At the GGA-PBEsol level, triclinic PdAgSn₆ [P1̄] (at the lattice parameters of PdNiSn₆) shows a mean distance to the nearest neighbour of 2.618 Å and a mean distance from the Ag site to its 6 nearest neighbours of 2.688 Å.